Computed values

We ran DFT (PBEsol) on the band of the skeletal bend at C bonded to three C and Ru (mixed with the C-C stretch of CH2 bonded to two C; antisymmetric Ru-C stretch of CH bonded to two C and Ru; the lower in wavenumber of 2 such; one mode per cell) at the reacting site after the step N-H* + Ru(EtCp)(dmpd) → N-Ru(EtCp)* + Hdmpd (dmpd = 2,4-dimethylpentadienyl) on β-Si3N4(0001) functionalized with NH2 at 6.0/nm² and NH at 6.0/nm² (1.5 nm² cell) (remark: such values missed their lab check in r2SCAN+rVV10; the product may have lower forms) and found that its harmonic vibrational frequency is 585 cm⁻¹.
We ran transition-state theory with Eckart tunneling on ωB97M-V//ωB97X-D3(BJ) on the gas-phase oxidative addition Cu(acac) + CH3OH → CuH(CH3O)(acac) (acac: acetylacetonate) (remark: this method missed its lab check on rates; may be far slower at low pressure) and found that its log₁₀[k∞(100 °C)/(cm³ molec⁻¹ s⁻¹)] is -31.1, its log₁₀[k∞(200 °C)/(cm³ molec⁻¹ s⁻¹)] is -27.7, its log₁₀[k∞(300 °C)/(cm³ molec⁻¹ s⁻¹)] is -25.4 and its log₁₀[k∞(400 °C)/(cm³ molec⁻¹ s⁻¹)] is -23.8.
We ran ωB97X-D3(BJ) on the protolytic cleavage of a ligand from PtF6 by (CH3)2NNH2 yielding Pt(CH3N(CH3)NH)F5 and HF in the gas phase and found that its ΔS_rxn at 298 K and 1 bar is -10.5 J/(mol K) and its ΔZPE_rxn is -6.0 kJ mol⁻¹.
When interstitial Mo in rhombohedral Bi2Te3 in R-3m is calculated with r2SCAN+rVV10 (remark: the spin is unsure; a lower state may be missing), the number of unpaired electrons (q = +3) is 3 and the μ_Mo in the PAW sphere at defect charge state q = +3 is 2.46 Bohr magnetons.
When the band of the O-H stretch of OH bonded to Hf and Ru (one mode per cell) at the reacting site after the step O-H* + Ru(EtCp)(dmpd) → O-Ru(EtCp)* + Hdmpd (dmpd = 2,4-dimethylpentadienyl) on hydroxylated monoclinic HfO2(-111), with 2.3 terminal OH and 2.3 bridging OH per nm² (1.3 nm² cell) is calculated with r2SCAN+rVV10 (remark: such values missed their lab check in r2SCAN+rVV10; the product may have lower forms), the harmonic vibrational frequency is 3830 cm⁻¹, the fundamental frequency in the Morse oscillator model is 3640 cm⁻¹ and the harmonic frequency with H replaced by D is 2788 cm⁻¹.
When vanadium diffusion by exchange with a vacancy in IrSi in #62 (on Ir's site, paired with a vacancy of Ir, axes b < a < c) is calculated with optB86b-vdW on r2SCAN geometries (remark: not checked against measurements), the binding energy of the solute–vacancy pair (positive values mean binding) is 0.13 eV.
When the gas-phase ligand exchange HfI4 + BCl3 → HfClI3 + BCl2I is calculated with ωB97M-V//ωB97X-D3(BJ) (remark: not checked against measurements), the ΔrH(298 K) is 11.8 kJ mol⁻¹, the Gibbs free energy of reaction at 100 °C and 1 bar is 1.2 kJ mol⁻¹, the Gibbs free energy of reaction at 200 °C and 1 bar is -1.9 kJ mol⁻¹, the Gibbs free energy of reaction at 300 °C and 1 bar is -5.0 kJ mol⁻¹ and the Gibbs free energy of reaction at 400 °C and 1 bar is -8.3 kJ mol⁻¹.
When the protolytic cleavage of a ligand from RuF5 by (CH3)2NNH2 yielding Ru(CH3N(CH3)NH)F4 and HF in the gas phase is calculated with ωB97X-D3(BJ), the d(H–F) of the new bond in the second product is 0.93 Å and the second-product Mayer bond order for the newly created H–F bond is 0.97.